r2SCAN + transition-state theory with a kT/h prefactor run on O_3≡Si• defect near the interface of SiO2 on the polar faces of 4H-SiC, 4.6 Å into the amorphous SiO2 from interface 1, the Si face, (0001), of 4H-SiC against SiO2, total charge 0, reaction: Si-Cl + H2O → Si-OH + HCl (remark: one path at one site in one model; an end point may not be fully relaxed; a higher saddle may be missing; the path dips below its end; the products have a lower arrangement; not checked against measurements) finished: log10 kr (s⁻¹, ZPE-corrected, T = 125 °C) = -4.4, log10 kr (s⁻¹, ZPE-corrected, T = 400 °C) = 2.9